{"formula": "isolated zirconium in 4-nm-thick HfO2 atop 1.4-nm-thick SiO2", "xc": "VASP (PBEsol, Makov-Payne)", "binding energy [eV]": 0.000, "log10 of the threshold drift in mV": -0.201, "log10 of the gate leakage in A/cm²": -4.50, "log10 of the telegraph noise in µV": 2.50}